First-principles data

dried amorphous SiO₂ surface with strained, exposed Si and a free OH density of 1.4 nm⁻², C atom (in C9H24N3Zr; bonded to 3 H and N; C-N 1.45 Å) of reacted Zr(NEtMe)4 (split into C9H24N3Zr (on O and Si) and C3H8N (on Si)), coverage 0.69 per nm² / PBEsol ΔSCF on r2SCAN+rVV10 geometries (remark: its lab check passed, but had no case like this; one small patch, and a learned potential made the glass; the surface is metastable, as it has a lower form; other products may be lower) / C 1s binding energy (referenced to the vacuum level of the adsorbate-free surface, calibrated to one measured line) 290.07 eV